Calculated properties

According to r2SCAN meta-GGA, PbSrAs in Cmcm, orthorhombic has a density of states N(E) averaged over approximately E_F ± 0.2 eV of 0.322 states/eV per atom.
According to r²SCAN+SOC, BaPt3 in R-3m has an average volume per atom of 24.6 Å3/atom.
At the HSE06 hybrid DFT level, stannite-type ZnCu2SiSe4 shows a calculated band gap of 1.57 eV. As measured, ZnCu2SiSe4 (wurtz-stannite, Pmn21) has a band gap of 2.15 eV (indirect, E perpendicular to c, extrapolated to 0 K).
According to DD-RSH-CAM, Hf2GeTiO8 in Cmm2, orthorhombic has a calculated lowest direct bandgap of 5.049 eV.
At the DFT (PBEsol) level, HfZrNbN3 in P-6m2 shows a density of states N(E) averaged over approximately E_F ± 0.4 eV of 0.359 states/eV per atom, a Hill shear modulus of 166.2 GPa, a Young's modulus E in the Hill approximation of 418.9 GPa, an elastic modulus C11 of 535.6 GPa, an elastic modulus C12 of 168.9 GPa and an elastic modulus C13 of 161.3 GPa.
At the MS-PBEl level, ordered PbSnS1.5Se0.5 in R3m, rhombohedral shows an average volume per atom of 26.7 Å3/atom.
At the HSE03 level, CdHf2C in R3m, rhombohedral shows an average volume per atom of 17.8 Å3/atom.
At the r2SCAN meta-GGA level, Sn2Cu2Ca in C2/m, monoclinic (uniaxially strained by -1% along [001]) shows a density of states N(E) averaged over approximately E_F ± 0.2 eV of 0.359 states/eV per atom, an E(ε) − E(0) of 0.646 meV/atom and a σ (uniaxial, tension positive) of -0.979 GPa.
At the r2SCAN meta-GGA level, PdPtSi in P4/nmm, tetragonal shows a density of states N(E) averaged over approximately E_F ± 0.4 eV of 0.166 states/eV per atom and a highest phonon frequency at q = 0 for the cell used in the calculation of 469.8 cm⁻¹.
At the WC level, Fe8B3C in P422, tetragonal shows a density of states N(E) averaged over approximately E_F ± 0.4 eV of 0.834 states/eV per atom, a spin polarisation of the electronic states near the Fermi level of -18.73 % and a max. atomic spin moment m_s of 1.912 μB.
According to r2SCAN meta-GGA, AlCo3Ti2 in R-3m, rhombohedral (keeping the Sc2Co3Al lattice) has an average nearest-neighbour interatomic distance of 2.516 Å and an average nearest-neighbor distance at the 16-coordinate Ti site of 2.915 Å.
At the r2SCAN meta-GGA level, NiHfZrSi3 in Amm2, orthorhombic shows an average volume per atom of 16.2 Å3/atom.
At the DFT-LDA level, AlHg2AgSe4 in I-42m, tetragonal shows an average volume per atom of 26.0 Å3/atom.
According to rev-vdW-DF2, ordered Ba0.25Sr0.75Te in P4/mmm, tetragonal has an average volume per atom of 38.7 Å3/atom.
At the WC level, ordered Cd1.5Hg0.5MnTe3 in P3m1, trigonal (remark: not the ground state) shows a max. atomic spin moment m_s of 4.157 μB.
According to SevenNet-0+D3(BJ) (machine-learned potential), GaBrI2 in P-1, triclinic (P = 2 GPa) has an average volume per atom of 33.1 Å3/atom.
According to PET-OMAD-S (machine-learned potential), Ag2CaTe2 in P-3m1, trigonal has an average volume per atom of 26.4 Å3/atom.
According to HSE06 hybrid DFT, TaHfMo2P4 in Pmm2 has a lowest optical phonon frequency at Γ (imaginary shown as negative) of 105.8 cm⁻¹.
According to PET-OMAD-S (machine-learned potential), Tl2PBi in I-42d (remark: without LO-TO splitting) has a maximum zone-center phonon frequency (no LO-TO splitting) of 266 cm⁻¹.
At the r2SCAN meta-GGA level, BiZn3Sr3As2H3 in R3, rhombohedral shows a formation energy of -0.77 eV/atom.
According to DFT (PBEsol), Ga2Pd2ScBa in P-3m1, trigonal has a formation energy of -0.77 eV/atom.
At the r²SCAN+rVV10 level, GeBi4Te7 in P-3m1, trigonal (ε_biax = -3% in the (0001) plane, all other strains zero) shows an E(ε) − E(0) of 19.04 meV/atom and a mean in-plane normal stress in the tension-positive convention of -3.249 GPa.
At the PET-OMat-S (machine-learned potential) level, ordered CdTe0.25Se0.75 in Pm-3m, cubic shows a formation energy of -0.41 eV/atom.
At the PET-OMat-S (machine-learned potential) level, ordered BaPdTe0.75Se0.25 in Imm2, orthorhombic (ε_biax = +3% in the (010) plane, all other strains zero) shows an E(ε) − E(0) of 21.77 meV/atom and a mean in-plane normal stress in the tension-positive convention of 3.684 GPa.